DFT results

formula; case; functional; calculated minimum direct energy gap [eV]; interlayer binding energy of the bilayer [J/m^2]
LaFI2; sheet, two layers, turned 180°, I over F; HSE06+D3; 3.804; 0.140